[DFT (r2SCAN)] L11 CuNi, (11-20) face, 6.2 Å film: density of states within about 0.2 eV of the Fermi level = 1.063 states/eV per atom
[PBE+D3(BJ)] beta-trisilicon tetranitride, neutral N self-interstitial (N_i), 28-atom cell: net spin moment of the cell = 1 μB, largest spin moment on one atom = 0.472 μB
[DFT (PBEsol)] W2CoB2 [Immm], (100) face, 4.7 Å film: density of states within about 0.2 eV of the Fermi level = 0.841 states/eV per atom
[PBE+D3(BJ)] ScSbSe2Te [R3m], 2D form, 3 layers: mean distance to the nearest neighbour = 2.799 Å, height between the outermost atoms = 25.98 Å, mean spacing of the layers = 9.597 Å